DFT results

According to ωB97M-V/SMD//B3LYP-D4, the aqueous cleavage of the Si-Br bond of SiH3-Br by HF2⁻ (3 further explicit waters, etchant at 1 mol/L, associative path) (remark: this method missed its lab check; no saddle was found, so a constrained structure stands in for it) has an electronic energy of the second transition state relative to the separated reactants (Si-Br breaks) of -81.7 kJ/mol.
At the ωB97M-V/SMD//B3LYP-D4 level, aqueous-phase rupture of the Hf–O linkage in Hf(OH)3-OHf(OH)3, a cluster mimicking HfO2, by a pair of HF molecules (extra explicit H2O: 3, etchant: 1 mol/L, preassociated, pathway: metal binds incoming ligand first) (remark: this method missed its lab check; includes the metal's uptake of water; the metal may hold too few waters; forms with a further bridge, which can be much lower, were left out) shows an electronic energy of the second transition state relative to the separated reactants (Hf-F forms) of -224.3 kJ/mol.